DFT results

When intermetallic TaRhNiMn [I-4m2] is calculated with DFT (PBEsol) (remark: not the ground state), the elastic constant C$_{12}$ is 165.2 GPa, the elastic constant C$_{13}$ is 187.9 GPa, the elastic constant C$_{33}$ is 364.8 GPa, the elastic constant C$_{44}$ is 119.8 GPa, the max. atomic spin moment m$_s$ is 2.587 μB and the ν$_H$ is 0.319.

We ran HSE06 hybrid DFT on intermetallic Ti$_2$NbV$_2$Fe [C2/m] and found that its computed band gap E$_g$ is 0.0 eV.

When intermetallic Cu$_2$Ag [P4/nmm] (with the lattice vectors of Cu$_2$Sn) is calculated with AM05, the density of states N(E) averaged over approximately E$_F$ ± 0.2 eV is 0.278 states/eV per atom.

When cesium beryllium arsenide (CsBeAs) [P-6m2] is calculated with DFT (PBEsol), the heat of formation is -0.3 eV/atom.

When CsRbBr$_2$F$_2$ [I4mm] (under 2 GPa) is calculated with r2SCAN meta-GGA, the computed band gap E$_g$ is 2.7 eV.

We ran HSE06 hybrid DFT on lithium nickel phosphide (LiNi$_2$P$_2$) [Fmmm] and found that its density of states N(E) averaged over approximately E$_F$ ± 0.4 eV is 0.357 states/eV per atom.

When CaTl2I4 [C2/m] (-1.2% uniaxial strain along [010]) is calculated with DFT (PBEsol) (remark: doubtful), the a-axis lattice constant is 15.02 Å and the unit-cell parameter c is 9.399 Å.

We ran optB86b-vdW on In$_2$Ga$_4$AsN$_3$Sb$_2$ [P1] and found that its computed band gap E$_g$ is 0.0 eV.

When BaCaPtO3 [C2/m] is calculated with DFT (PBEsol), the lowest zone-center optical phonon frequency (negative if imaginary) is 73.28 1/cm.

When Ag$_2$HgGeTe$_4$ [I-42m] (biaxially strained by +1.5% in the (100) plane, cell otherwise fixed) is calculated with DFT (PBEsol) (remark: without LO-TO splitting), the highest optical phonon frequency at Γ is 207 1/cm.

We ran SevenNet-l3i5 (machine-learned potential) on K$_2$GeF$_2$Cl$_4$ [I4/mmm] (remark: without LO-TO splitting) and found that its highest optical phonon frequency at Γ is 542 1/cm.

When thallium lead iodide (TlPbI$_3$) [R-3] is calculated with HSE06 hybrid DFT, the elastic constant C$_{13}$ is 11.03 GPa, the elastic constant C$_{33}$ is 15.83 GPa, the elastic constant C$_{44}$ is 4.47 GPa, the ν$_H$ is 0.391, the speed of sound (longitudinal, polycrystalline) is 1.759 km s⁻¹ and the transverse acoustic velocity v$_T$ in polycrystalline form is 0.745 km s⁻¹.

We ran r2SCAN meta-GGA on Ba$_2$SeH$_2$ [I4/mmm] (+0.5% equibiaxial strain in (100)) and found that its total energy per atom referenced to zero strain is 0.318 meV atom⁻¹ and its half-trace of the in-plane stress tensor (compression negative) is 0.416 GPa.

When hafnium tantalum niobium silicide (HfTaNbSi$_6$) [P2] is calculated with r2SCAN meta-GGA, the D$_{calc}$ is 7.671 g/cm^3, the average nearest-neighbor distance is 2.590 Å, the a-axis lattice constant is 4.825 Å, the unit-cell parameter b is 6.644 Å, the unit-cell parameter c is 4.825 Å and the conventional unit cell angle β is 119.7 degrees.

When HfPd2In [Fm-3m] is calculated with DFT (PBEsol), the computed band gap E$_g$ is 0.0 eV. In the lab, it shows a band gap of 0 eV (Heusler, a metal, no gap).

We ran DFT (PBEsol) on Ag$_2$LiSbTe$_4$ [I-42m] and found that its cell volume per atom is 32 Å³ per atom.